DFT results

1. Co substituting for Sc at the coincidence interface of Al3Sc(111) with Ti-terminated TiN(111), one solute atom per 0.87 nm², matched at 1:4 surface cells, rotated by 0°, TiN strained by -3.4% and -3.4%: r²SCAN (remark: not checked against measurements; an idealized interface, with no sites tried inside the TiN) solute segregation energy to the energetically preferred site from a substitutional site in bulk Al<sub>3</sub>Sc (negative if bound) -1.14 eV
2. Mn substituting for Sc at the coincidence interface of Al3Sc(111) with Ru(0001), substituting on the most compressed Sc site, one solute atom per 0.87 nm², matched at 3:13 surface cells, rotated by 16.1°, Ru strained by 2.7% and 2.7%: r²SCAN (remark: not checked against measurements; an idealized interface, with no sites tried inside the Ru) E<sub>seg</sub> relative to a substitutional site in bulk Al<sub>3</sub>Sc (negative if bound) -0.75 eV
3. Ru substituting for Al at the coincidence interface of Al3Sc(111) with N-terminated WC-type TaN(0001), one solute atom per 0.87 nm², matched at 1:4 surface cells, rotated by 0°, TaN strained by -1.6% and -1.6%: GGA-PBEsol (remark: not checked against measurements; an idealized interface, with no sites tried inside the TaN) solute segregation energy to the energetically preferred site from a substitutional site in bulk Al<sub>3</sub>Sc (negative if bound) -0.22 eV